DFT results

Calculations on the Σ67 (337)[1-10] symmetric tilt grain boundary in rock-salt MgO with PBEsol (remark: from thin grains and few k-points, so it can be tenths of an eV off; the two grains' band edges are offset, which narrows the gap) yield a position of the highest occupied level relative to the bulk valence band edge of 0.19 eV and a lowest unoccupied level relative to the bulk conduction band minimum of -1.07 eV.